DFT results

DFT (PBEsol) run on RhAuPb4 [I422], (100) surface, 13.9 Å film finished: surface energy = 0.53 J/m²
DFT (PBEsol) run on rock-salt HfN [Fm-3m], (001) surface, 13.5 Å film finished: surface energy = 1.70 J/m²
DFT (PBE) run on rhombohedral ordered InP0.5Sb0.5 (11-20) surface [R3m, rhombohedral], slab thickness = 8.9 Å finished: surface energy = 0.35 J/m²
PET-OMAD-S (machine-learned potential) run on trigonal ordered W0.5Mo0.5Si (10-10) surface [P-3m1, trigonal], slab thickness = 8.1 Å finished: surface energy = 2.31 J/m²
PET-MAD-S 1.6 (machine-learned potential) run on AlSb [F-43m], (110) surface, 4.4 Å film finished: surface energy = 0.56 J/m²
DFT (PBEsol) run on orthorhombic ordered W0.25Mo0.75 (010) surface [Cmmm, orthorhombic], slab thickness = 4.4 Å finished: surface energy = 3.08 J/m²
DFT (PBE) run on 2H-CuScO2 [P63/mmc], (11-20) surface, 4.8 Å film (remark: doubtful: it includes the strain energy of another functional's geometry) finished: surface energy = 1.21 J/m²
EAM (force field) run on delta-Pd2Al3 [P-3m1], (0001) surface, 15.7 Å film finished: surface energy = 0.88 J/m²